Computed values

cubic strontium manganese trioxide by r²SCAN+U → EFG Vzz (Sr) 0.00 ×10²¹ V/m², EFG Vzz (Mn) 0.00 ×10²¹ V/m², EFG Vzz (O) 12.7 ×10²¹ V/m², EFG asymmetry parameter η at the O site 0.00, magnitude of e²qQ/h at the O site 7.88 MHz, highest-frequency O NQR line 2.36 MHz
Ba-Rh-Ga compound BaRhGa in P4/nmm by r²SCAN+rVV10 → Fermi-level DOS projected onto Ba 5d orbitals (per eV per Ba atom) 0.22, Fermi-level DOS projected onto Rh 4d orbitals (per eV per Rh atom) 0.11, Fermi-level DOS projected onto Ga 4s orbitals (per eV per Ga atom) 0.007, Fermi-level DOS projected onto Ga 4p orbitals (per eV per Ga atom) 0.13
Mg-Cu-Au compound Mg4CuAu2 in R-3m by r2SCAN → λ_dip (reflectance) 500 nm, reflectance at the dip 63 %
Hf-Ti-Ru compound HfTi2Ru in Immm by r2SCAN → elastic constant C11 291 GPa, elastic constant C12 93.3 GPa, elastic constant C13 91.3 GPa, elastic constant C22 270 GPa, elastic constant C23 88.8 GPa, elastic constant C33 249 GPa
LaNiPtGa2 in P4/nmm by r2SCAN → absorptive part of the interband relative permittivity at 3 eV 11, absorptive part of the interband relative permittivity at 5 eV 8.1
barium copper neptunium selenide BaCuNpSe3 in P2_1/m by r²SCAN+rVV10 → VB effective density of states at 300 K 2.7e+19 cm⁻³, energy separation to the next valence band of the same spin 0.00 eV, separation of the valence-band edges of the two spin channels 1.05 eV
HfAs2 (hafnium diarsenide) in I4/mcm by r2SCAN → As–As nearest-neighbor distance 2.40 Å, dNN(Hf–As) 2.81 Å
Mn2AuN in P21/m by r2SCAN → ΔHf -0.5 eV per atom
Ti-Ir-Ga compound Ti2IrGa in Cmmm by r2SCAN → magnitude of e²qQ/h at the Ga site 27.9 MHz, highest-frequency Ga NQR line 15.4 MHz
titanium niobium aluminum boride TiNb2AlB8 in P6/mmm by r2SCAN → G-modulus 192 GPa, Young's modulus E 460 GPa, Poisson ratio (ν) 0.20, D_calc 5.41 g/cm³, K 248 GPa, universal elastic anisotropy index 0.54
ytterbium manganese antimonide YbMnSb2 in P4/nmm by r2SCAN → logarithmic volume derivative of the magnetic moment 0.26, K 44.2 GPa
potassium sodium iodide KNa5I6 in C2/m by r²SCAN+rVV10 → ΔHf -1.5 eV per atom